O interstitial defect in a low-density amorphous InGaZnO<sub>4</sub> network (5.24 g cm⁻³), charge -1, with O bonded to Zn at 1.92 Å, Ga at 2.19 Å, In at 2.27 Å by r²SCAN (remark: a learned potential made the glass; a lower form of another sort isn't counted; the holes would rather be in the valence band) → QTAIM charge of that O atom -0.88 e